DFT results

When rhombohedral AlSe [R3m, No. 160] is calculated with DD-r²SCANH with spin-orbit coupling, the computed band gap is 2.31 eV.
We ran PBEsol on rhombohedral NbLuC2 [R-3m, No. 166] and found that its resistivity at 300 K of a square wire 8 nm wide is 52.3 μΩ cm.